Sn2GeO6 in P21/c, (10-2) surface by r2SCAN+rVV10 => surface energy 1.56 J/m²
Pt₂B in P6₃/mmc, (101̄0)-oriented surface by DFT-r2SCAN => surface energy 1.21 J/m²
YZrRe₃Os in P6₃mc, (101̄0)-oriented surface by DFT-r2SCAN => surface energy 2.49 J/m²
AgCuSn₅Te₇ in P1, (100)-oriented surface by DFT-r2SCAN => surface energy 0.25 J/m²
ThCu4Cd in F-43m, (110) surface by DFT-r2SCAN => surface energy 1.53 J/m²
chalcopyrite CaGeN₂, (301)-oriented surface by DFT-r2SCAN => surface energy 1.66 J/m²
MgF₂ in P3̄m1, (0001)-oriented surface by r2SCAN+rVV10 => surface energy 0.11 J/m²
HfMo₂O₈ in P4/nnc, (100)-oriented surface by DFT-r2SCAN => surface energy 0.36 J/m²
BaBeTe₂ in I4̄2d, (101)-oriented surface by r2SCAN+rVV10 => surface energy 0.52 J/m²
Ba₁₆GdSc₁₄AlO₄₀ in Pm, (201̄)-oriented surface by DFT-r2SCAN => surface energy 0.84 J/m²
LuHf2Pt3SnGeBi in C2221, (311) surface by DFT-r2SCAN (remark: may be polar) => surface energy 1.56 J/m²
K6Sn2SiS9 in Pnma, (011) surface by DFT-r2SCAN => surface energy 0.23 J/m²